Computed values

the aqueous conversion of [WO3(C2H4O2)(H2O)]²⁻ (octahedral, singlet, ligand bound by 2 alcohol O) to [WO3(C2H4O2)]²⁻ (trigonal bipyramidal, singlet, ligand bound by 2 alcohol O), balanced by liquid water; ligand, in any protonation state: ethylene glycol
functional: ωB97M-V/SMD//B3LYP-D4 with 12 explicit outer waters and a learned potential's vibrations
remark: not checked against measurements; unsure by about 10 kJ/mol
standard Gibbs energy change at 25 °C: 14.0 kJ/mol

Ti₅₄Si₃₆O₁₀ in amorphous form, melted and then quenched
functional: DFT-PBEsol
remark: a learned potential made the glass
density of states at the Fermi level: 0.71 states/(eV atom)

2×1-reconstructed diamond(001) surface, otherwise fully H-terminated, reaction NH2* → NH* + H* (decomposition of an adsorbed fragment; the group's H moves to a surface C atom that is bonded to its site) at the two atoms of one dimer (C-NH2 and bare C), surface cell area 1.01 nm²
functional: RPBE//r²SCAN+rVV10
remark: not checked against measurements
reaction energy: -0.31 eV

low quartz (O₂Si), O-site vacancy complexed with C replacing Si, total spin moment of 1 μB in the -1 charge state and 0 μB in the -2 charge state
functional: HISS + one-dimensional multiphonon theory with HSE06 coupling
remark: it has rearranged away from the named sites; the repulsion is overstated; such values missed their lab check badly, and real capture can be far faster
direct multiphonon capture cross-section at 300 K (electron capture at charge -1): 3.3e-21 cm²

a Si vacancy near the interface of pseudomorphic Ge on Si(001), 3.4 Å into the Si from interface 1, at a site bonded to 4 Si
functional: hybrid DFT (HSE06)
remark: one site in one model; one charge is only metastable; a nearby site is lower; a lower state of another sort isn't counted; the defect moves or rebonds away from this site; this method missed its lab check
transition level above valence band of Ge (0/-1): -0.23 eV
transition level below conduction band of Ge (0/-1): 0.68 eV
transition level above valence band of Si (0/-1): 0.73 eV
transition level below conduction band of Si (0/-1): 0.39 eV
transition level above valence band of Ge (-1/-2): -0.11 eV
transition level below conduction band of Ge (-1/-2): 0.56 eV

clean Ge(100)-p(2×2) with buckled dimers, F atom (bonded to W; one of 5 alike) of intact adsorbed WF6, surface coverage 0.78 nm⁻²
functional: r²SCAN on r²SCAN+rVV10 geometries
remark: partly dissociated, with a bond stretched by over 18%
Bader charge of F (ground state): -0.62 e
range of the initial-state F 1s shifts over the like atoms (highest less lowest): 0.45 eV

step N₂H₄* + Cl* → NH₂NH* + HCl* on Mo(110) with a preadsorbed Cl coverage of 5.3 nm⁻², 1.12 nm² surface supercell
functional: harmonic transition-state theory on RPBE//rev-vdW-DF2
remark: the layer rearranges into a higher form than its reference, and a lower one may exist
log10 of the forward rate constant in s⁻¹ (200 °C, per site at unit coverages): 4.1
log10 of the forward rate constant in s⁻¹ (300 °C, per site at unit coverages): 5.8
log10 of the forward rate constant in s⁻¹ (400 °C, per site at unit coverages): 7.1

gaseous InHI2, name: hydridodiiodoindium
functional: binary-encounter-Bethe (BEB) theory on G0W0 levels//ωB97X-D3(BJ)
remark: not checked against measurements
total electron-impact ionization cross section at 70 eV: 15.4 Å²
total electron-impact ionization cross section at 100 eV: 14.2 Å²
total electron-impact ionization cross section at 200 eV: 10.7 Å²
total electron-impact ionization cross section at 500 eV: 6.09 Å²
total electron-impact ionization cross section at 1000 eV: 3.67 Å²

threefold-coordinated Ga atom with one dangling bond and three N neighbours, near the interface between SiO₂ and GaN(11̄00), 0.7 Å into the GaN from interface 2, total charge 0, reaction: Ga• + HF → Ga-F + H
functional: RPBE
remark: one path at one site in one model; an end point may not be fully relaxed; more than one step, with one saddle converged; not checked against measurements
energy of the transition state relative to the neutral dangling bond alone and HF in the gas: 1.98 eV

halite-structured Al₀.₇₅Sc₀.₂₅N with a cation-site Hf occupancy of 4.17% and an anion-site C occupancy of 4.17%, zero stress, one Al₃₄Sc₁₂Hf₂C₂N₄₆ special quasirandom structure (SQS)
functional: r²SCAN+rVV10
mean Bader charge of Al: 2.52 e
mean Bader charge of Sc: 1.88 e
mean Bader charge of Hf: 2.34 e
mean Bader charge of N: -2.34 e
mean Bader charge of C: -2.62 e

Ge (Fd-3m) with V on 3.12% of the Ge sites (1.4×10²¹ cm⁻³), periodic array of neutral dopants, at the undoped r2SCAN lattice, no spin-orbit coupling, conduction band edge taken at L
functional: DFT (r2SCAN)
remark: not checked against measurements
mean energy of the majority-spin V d level in the conduction band (above the valence band edge): 1.09 eV
bottom of the majority-spin V d level in the conduction band (above the valence band edge): 0.65 eV
top of the majority-spin V d level in the conduction band (above the valence band edge): 1.39 eV
filling of the majority-spin V d level in the conduction band: 0.0 %
share on V of the majority-spin V d level in the conduction band: 51 %

Gd-doped m-HfO₂ (P21/c), 6.25 cat% Gd, with 1.56% compensating O vacancies, film constrained in plane to the (001) net of the polar phase, biaxially strained by 0%, own lowest-energy orientation, alloy modeled by one Hf₃₀Gd₂O₆₃ SQS
functional: DFT (LDA)
remark: not checked against measurements
energy relative to the polar Pca21 film: -26.2 meV per formula unit

2H-MoS2 [P63/mmc], O on S's site next to W on Mo's site, 2H polytype, at the measured lattice, charge 0, atom: O with 1 W at 2.05 Å and 2 Mo at 2.08 Å, part of the defect
functional: DFT (r2SCAN)
Bader charge of O (ground state): -1.05 e

gaseous SnH2(CO), name: carbonyldihydridotin
functional: B2GP-PLYP-D3(BJ)//ωB97X-D3(BJ)
remark: not checked against measurements
adiabatic electron affinity (the anion is in loosely held pieces): 0.74 eV
anion vertical detachment energy (the anion is in loosely held pieces): 1.18 eV

monoanion [PtCl(OH)₂(H₂O)]⁻ in water solution, singlet, square-planar structure
functional: B3LYP-D4/C-PCM with no outer waters
highest harmonic wavenumber: 3786 cm-1

amorphous gallium zinc oxide with an atomic Ga:Zn ratio of 1:1, O atom (bonded to 3 Ga; to 3 Ga and 1 Zn without the defect; 3.37 Å from the defect) at interstitial H (charge -1; as a hydroxyl; nearest metals Zn at 2.2 Å, Zn at 2.3 Å, Ga at 2.4 Å, Ga at 2.5 Å and Zn at 2.6 Å)
functional: LAK on r²SCAN geometries
remark: such values missed their lab check; a learned potential made the glass; metals trap two of the electrons; includes a lasting rearrangement of the glass
quadrupole coupling C_Q of ¹⁷O: 4.44 MHz

zinc-blende SZn, Cr replacing Zn, total spin moment of 3 μB in the +1 charge state and 4 μB in the 0 charge state
functional: DD-r²SCAN + one-dimensional multiphonon theory with HSE06 coupling
remark: from an extrapolated curve; such values missed their lab check badly, and real capture can be far faster
direct multiphonon capture cross-section at 300 K (hole capture at charge 0): 2.1e-17 cm²

amorphous indium gallium oxide with an atomic In:Ga ratio of 1:1, O atom (neighbours Ga at 1.85 Å (which has 5 O), Ga at 1.97 Å (4 O), In at 2.17 Å (5 O), In at 2.54 Å (6 O); 2.48 Å from the defect) at an O vacancy holding two H (charge 0; as two H on metals; the missing O was bonded to 2 In and 2 Ga; nearest metals Ga at 2.2 Å, Ga at 2.2 Å, In at 2.3 Å, In at 2.8 Å and In at 3.4 Å)
functional: HSE06 ΔSCF on r²SCAN geometries
remark: not checked against measurements; a learned potential made the glass
core-level O 1s binding-energy shift (relative to its element's mean in the defect-free film): -0.54 eV

adsorbate-free rutile-type TiO₂(110), etch step *TiF + HF(g) → *TiF-F + H (on 1 O) (HF splitting its H-F bond; once the site has reacted with 1 HF), surface unit cell of 1.15 nm²
functional: RPBE//r²SCAN+rVV10
remark: not checked against measurements; a higher saddle may lie on the way; sensitive to the slab's thickness
activation barrier (from the adsorbed state): 0.51 eV
transition-state energy (relative to the separated reactants): 0.29 eV
reverse barrier: 0.34 eV

transition state of the gas-phase protolysis MoH2(EtCp)2 + N2H4 → MoH2(NH2NH)(EtCp) + EtCpH, singlet path; EtCpH: 1-ethylcyclopentadiene
functional: ωB97X-D3(BJ)
Mo-C distance (breaking bond): 2.82 Å
Mo-C Mayer bond order (breaking bond): 0.39
H-N distance (breaking bond): 1.37 Å
H-N Mayer bond order (breaking bond): 0.33
Mo-N distance (forming bond): 2.06 Å
Mo-N Mayer bond order (forming bond): 1.12

otherwise clean GaN(10-10), reaction CH3* + H* → CH4(g) (recombinative desorption) at two top atoms that face each other across a trough (Ga-CH3 and N-H), 1.32 nm² cell
functional: transition-state theory on RPBE//r²SCAN+rVV10
remark: r2SCAN+rVV10 missed its lab check on barriers
log10 of the rate constant of crossing the barrier in s⁻¹ (700 °C): 5.9
log10 of the rate constant of crossing the barrier in s⁻¹ (900 °C): 7.1
log10 of the rate constant of crossing the barrier in s⁻¹ (1100 °C): 8.0

regular C-C bond with added H and OH near the interface of SiO2 on the polar faces of 4H-SiC (model 4), 1.1 Å inside 4H-SiC from interface 1, SiO₂/4H-SiC on the (0001) Si face
functional: HISS
remark: one site in one model; a lower structure may be missing; the defect moves or rebonds away from this site; its depth differs with its charge; the same calculation in HSE06 missed its lab check
transition level above valence band of 4H-SiC (+1/0): 1.18 eV

amorphous mixed oxide of indium, gallium and zinc in the atomic proportions 1:2:1, Zn atom (neighbours O at 1.87, 1.93 and 1.93 Å; nearest metal Ga at 3.13 Å; 2.02 Å from the defect) at an O vacancy with two H 2.4 and 2.7 Å away (charge +1; as H2; the missing O was bonded to 1 In, 1 Ga and 1 Zn; the metals nearest to the vacant site are Ga at 2.0 Å, Zn at 2.0 Å, In at 2.9 Å, Ga at 3.1 Å and Ga at 3.2 Å)
functional: HSE06 on r²SCAN geometries
remark: not checked against measurements; a learned potential made the glass; the isotropic part lacks core polarization; this form is never the stable one in HSE06
isotropic ⁶⁷Zn hyperfine coupling: 80.1 MHz
principal ⁶⁷Zn hyperfine value (smallest in size): 73.2 MHz
principal ⁶⁷Zn hyperfine value (middle in size): 75.3 MHz
principal ⁶⁷Zn hyperfine value (largest in size): 91.6 MHz

aqueous reaction of NH₃ with the Si model cluster SiH₃-SiH₃ that cleaves its Si–Si bond, microsolvated by 3 additional H2O, c(etchant) = 1 mol/L, direct path without an adduct
functional: DLPNO-CCSD(T)/CBS//B3LYP-D4 plus ωB97M-V/SMD solvation
remark: this method missed its lab check; the change with temperature is unreliable; rough, as its top isn't a saddle
log10 of the Eyring rate per bond in s⁻¹ (80 °C, 1 mol/L of etchant): -10.8